DFT results

Formula; Space group; Case; Theory; Remark; Result
Al(CH3)2Cl* → Al(CH3)Cl* + CH3* step on a mixed Al/Ni-terminated NiAl(110) slab carrying 7.5 co-adsorbed Cl per nm²; -; slab area 0.94 × 10⁻¹⁴ cm² per cell; harmonic transition-state theory on r2SCAN+rVV10//rev-vdW-DF2; "the same calculation in rev-vdW-DF2 missed its lab check on clean surfaces' barriers; only an estimate, as no saddle converged; may be too fast, as any rise to the separated fragments isn't counted"; log10 of the reactive uptake coefficient at 300 °C, excluding site blocking by the layer -9.9
TiC; Fm-3m; interstitial nitrogen atom (N_i), most stable site, N replaces C and kicks it off its lattice site, N bonded to 6 Ti, displaced C off-lattice; r²SCAN; rough, from a coarse k-mesh; relaxation volume 5.3 Å3
hydroxylated monoclinic ZrO2(-111) surface (4.5 bridging OH/nm²); -; "surface O atom (bonded to 3 Zr, and to Ti of the adsorbate; 0.7 Å below the adsorbate-free surface's top heavy atom) beside intact adsorbed TiCl4, θ = 0.75 nm⁻²"; r2SCAN ΔSCF on r2SCAN+rVV10 geometries; "its lab check passed, but had no case like this; a bond of the surface opens"; "O 1s binding energy (referenced to the vacuum level of the adsorbate-free surface, calibrated to one measured line) 535.00 eV; O 1s CLS relative to the substrate component 0.34 eV; O 1s initial-state shift vs. the substrate line 0.54 eV; final-state relaxation term in BE(O 1s) − BE(substrate O 1s) -0.20 eV"
monoclinic HfO2(-111) ALD starting surface with 2.3 terminal hydroxyls and 2.3 bridging hydroxyls (OH) per nm²; -; reaction O-H* + SiMe3(NHSiMe3) → O-SiMe3* + SiMe3(NH2) (first ligand exchange), slab model with a 1.31 nm² lateral cell; r2SCAN+rVV10; other bonds change too; d_Si-O (new bond, final state) 1.66 angstrom
Co-doped wurtzite ZnO with Co on 25% of cation sites; -; fully relaxed, single Zn36Co12O48 SQS, single domain; HSE; "not checked against measurements; an electronic state is unsure"; "piezoelectric stress constant e33 1.08 C m⁻²; piezoelectric stress constant e31 -0.51 C m⁻²; piezoelectric stress constant e15 -0.40 C m⁻²; clamped-film piezoelectric coefficient e31,f -1.05 C m⁻²"
Nb5B6; Cmmm; with lattice parameters ordered a < b; HSE; not checked against measurements; "ρλ along the a axis at constant λ 12.0 ×10⁻¹⁶ Ω m²; product of bulk resistivity and electron mean free path for current along b, with constant mean free path 12.9 ×10⁻¹⁶ Ω m²; ρλ along the c axis at constant λ 14.1 ×10⁻¹⁶ Ω m²; ρλ averaged over directions at constant λ 12.9 ×10⁻¹⁶ Ω m²"
interstitial O near the interface of amorphous HfO2 on amorphous Al2O3; -; 5.8 Å into the amorphous HfO2 from interface 1, bonded to 3 Hf + 1 O at charge +2, bonded to 4 Hf at charge -2, Fermi level at the VBM of amorphous HfO2, against O2 molecules; r²SCAN; "one site in one model; includes a wider rearrangement of the stack; the defect moves or rebonds away from this site; not converged with the cell's size; its depth differs with its charge; not checked against measurements"; "formation energy of the defect with charge q = -1 1.33 eV; formation energy of the defect with charge q = -2 1.64 eV"
Si; -; substitutional selenium atom (SeSi), charge state +2; r2SCAN + T-matrix; not checked against measurements; minimum resonant phonon-scattering frequency, sharp or broad, from the phase shifts δ(ω) 7.0 THz
Co; P63/mmc; randomly located boron interstitial defects (B_i), concentration of 12.0 per 100 lattice sites, magnetic moments initialized parallel, no lattice vibrations, isotropic average; r2SCAN + Kubo-Greenwood on PBEsol geometries; "not checked against measurements; functionals differ widely on it; from only two cells; many defects may have changed form on relaxing; a cell changed shape, which a film might not allow; this functional tends to overestimate metals' moments"; "single-spin-channel residual resistivity ρ_0 (spin parallel to the initial magnetisation) 81 micro-ohm cm; residual resistivity ρ_↓ of the spin channel antiparallel to the initial magnetic moments 240 micro-ohm cm"
crystal of Re(C7H15O2)O3 (C7H15O2, SMILES COC(C)(C)C(C)(C)[O-]); -; crystalline molecular solid, Pbca phase, Z = 8 per primitive cell; r2SCAN+rVV10//rev-vdW-DF2; the same calculation in rev-vdW-DF2 missed its lab check on differences between like compounds; "magnitude of the static lattice energy (vibrations neglected) 120.4 kJ mol⁻¹; enthalpy of sublimation at 298 K, estimated as the static sublimation energy minus 2RT 115.5 kJ mol⁻¹"
InGaZnO4 (amorphous, surface OH: 6.9 nm⁻²); -; "band of the Zn-O stretch of O bonded to two Ga and two Zn (mixed with the Zn-C stretch of CH2 bonded to C and Zn; one mode per cell) at the reacting site before the step O-H* + O-ZnEt* → (O)2Zn* + C2H6 (earlier: ZnEt2 binds at O-H and loses Et as C2H6), computational cell 1.2 nm² in area"; r2SCAN+rVV10; one small patch, and a learned potential made the glass; "average length of the stretching bonds 1.918 angstrom; Cartesian harmonic force constant k coupling the two atoms along their bond 8.3 eV/Å²; contribution of the assigned motion to the band 26 %"
gaseous Hf(vinyl)(NMe2)3⁻; -; doublet, anion of: tris(dimethylamido)(vinyl)hafnium; ωB97X-D3(BJ); the ion is at best metastable; "lowest spin population (Hirshfeld) on an individual dimethylamide ligand 0.01; max. Hirshfeld spin on one NMe2 ligand 0.04"